Computed values

Compound  Symmetry  Functional  Remark  Formation energy per atom [eV per atom]
CdAg2SiTe4  I-42m, #121  r²SCAN+rVV10  -  -0.18
SnCuTe2  R-3m, #166  GGA-PBEsol  -  -0.12
InNb4C2O  P-6m2, #187  SevenNet-l3i5 (machine-learned potential)  -  -0.74
ZnCo  Pm-3m, #221  GGA-PBEsol  -  0.05
Pt3ScLu2Li3Ge3  Imm2, #44  r²SCAN+SOC  doubtful: it includes the strain energy of another functional's geometry  -0.92
MgAg2SiTe4  I-42m  MACE-MPA-0 (machine-learned potential)  -  -0.30
Ta2HgO6  Imm2, #44  r²SCAN+rVV10  -  -2.50
CuIr3  Cmmm  MS1  doubtful: it includes the strain energy of another functional's geometry  0.17